| Crystal | Symmetry | Case | Theory | Remark | Specific surface energy [J/m2] |
|---|---|---|---|---|---|
| (0 0 1) Al1 Au1 surface | P4/nmm, tetragonal | 15.8 Å thick film | r2SCAN meta-GGA | - | 0.97 |
| (11-20) N1 Nb1 Ta1 surface | P-3m1, trigonal | 9.3 Å thick film | mBEEF | doubtful: it includes the strain energy of another functional's geometry | 2.53 |
| (1 1 0) Au1 Pd1 V1 surface | I4mm, tetragonal | 5.8 Å thick film | HSEsol | doubtful: it includes the strain energy of another functional's geometry | 1.76 |
| In3Sn | Pm-3m | (111) surface, 8.1 Å film | DFT-LDA | doubtful: it includes the strain energy of another functional's geometry | 0.47 |
| (1 0 0) Ga1 Pd2 Sc2 surface | Immm, orthorhombic | 8.5 Å thick film | AM05 | doubtful: it includes the strain energy of another functional's geometry | 1.62 |
| (1 0 0) Pd3 Pt4 Ru1 surface | I4/mmm, tetragonal | 3.9 Å thick film | DFT (PBEsol) | - | 2.26 |
| (1 1 0) Al2 Sc3 Zn1 surface | P4/mmm, tetragonal | 4.6 Å thick film | DFT (PBEsol) | doubtful: the cells may differ in a second way, such as a distortion that only some of them made, so their differences needn't come from the stated change | 1.43 |
| W2MoVO8 | Cmm2 | (010) surface, 10.2 Å film | DFT (PBEsol) | doubtful | 1.49 |
| PtHg | P4/mmm | (110) surface, 12.6 Å film | SG4 | doubtful: it includes the strain energy of another functional's geometry | 1.17 |
| Sc6FeSe2 | P-62m | (10-10) surface, 19.0 Å film | DFT-LDA | doubtful: it includes the strain energy of another functional's geometry | 0.90 |
| (1 0 0) Ba1 Sc1 Sn1 surface | P4/nmm, tetragonal | 5.0 Å thick film | r2SCAN+rVV10 | - | 0.84 |
| (1 0 0) Hf2 Ni1 Si2 surface | P4/mbm, tetragonal | 9.2 Å thick film | HSE06 hybrid DFT | doubtful: it includes the strain energy of another functional's geometry | 2.18 |
| (0 1 0) Ba1 Cu1 Sb1 Se3 surface | P21/m, monoclinic | 8.2 Å thick film | r2SCAN meta-GGA | - | 0.34 |
| (0 1 0) Ag1 Bi1 Se3 Sr1 surface | P21/m, monoclinic | 4.2 Å thick film | DFT-LDA | doubtful: it includes the strain energy of another functional's geometry | 0.50 |
| (1 0 0) N1 Ni2 Si2 Sr1 surface | I4/mmm, tetragonal | 9.5 Å thick film | vdW-DF-cx | doubtful: it includes the strain energy of another functional's geometry | 1.71 |
| (1 1 0) Ba2 Ir3 O8 surface | C2/m, monoclinic | 16.7 Å thick film | HSE06 hybrid DFT | doubtful: it includes the strain energy of another functional's geometry | 0.75 |
| (11-20) Cl6 Mg1 Rb1 Rh1 surface | P312, trigonal | 6.2 Å thick film | TM | doubtful: it includes the strain energy of another functional's geometry | 0.37 |
| (1 0 1) ordered LaGa0.8Al0.2 surface | P4/mmm, tetragonal | 7.3 Å thick film | HSE06 hybrid DFT | doubtful: it includes the strain energy of another functional's geometry | 1.02 |
| Ti5Ni3 | P4/mmm | (110) surface, 6.3 Å film | HISS | doubtful: it includes the strain energy of another functional's geometry | 2.04 |
| (0001) Cr1 Cu3 Pd3 surface | P63/m, hexagonal | 6.6 Å thick film | HSE06 hybrid DFT | not the ground state; doubtful: it includes the strain energy of another functional's geometry | 1.20 |
| BaCaSn | Pnma | (001) surface, 14.3 Å film | r2SCAN meta-GGA | - | 0.59 |
| (1 1 0) Al2 Rh1 Ta1 surface | P4/mmm, tetragonal | 16.5 Å thick film | r2SCAN+SOC | - | 2.18 |
| BaAg2Al2 | P4/nmm | (100) surface, 9.2 Å film | HSE06 hybrid DFT | doubtful: it includes the strain energy of another functional's geometry | 0.74 |
| (1 1 0) Ag1 Sc1 Zn2 surface | F-43m, cubic | 9.0 Å thick film | HSE03 | doubtful: it includes the strain energy of another functional's geometry | 1.12 |
| (0 1 0) Co5 Cr1 surface | Cm, monoclinic | 4.9 Å thick film | vdW-DF2 | doubtful: it includes the strain energy of another functional's geometry | 2.16 |
| (0 0 1) Ca1 Sr8 surface | I4/mmm, tetragonal | 5.9 Å thick film | PET-OMat-S (machine-learned potential) | - | 0.31 |
| (1 1 0) Cu4 Pt5 W1 surface | P4/mmm, tetragonal | 5.9 Å thick film | HISS | doubtful: it includes the strain energy of another functional's geometry | 2.17 |
| (0 0 1) Cu1 S4 Se4 Zr4 surface | F-43m, cubic | 5.2 Å thick film | SevenNet-l3i5 (machine-learned potential) | - | 0.37 |
| NaAuSe2 | P21/c | (010) surface, 12.5 Å film | r2SCAN meta-GGA | - | 0.74 |
| (1 1 0) Ca4 Fe1 O5 surface | I4/m, tetragonal | 10.4 Å thick film | r2SCAN meta-GGA | - | 1.10 |
| (1 0 0) Ni1 P1 Pd1 surface | P4/nmm, tetragonal | 14.3 Å thick film | DFT (PBEsol) | - | 1.04 |
| (1 1 0) Cu1 Nb1 Ru1 surface | I4mm, tetragonal | 9.1 Å thick film | r2SCAN meta-GGA | - | 2.17 |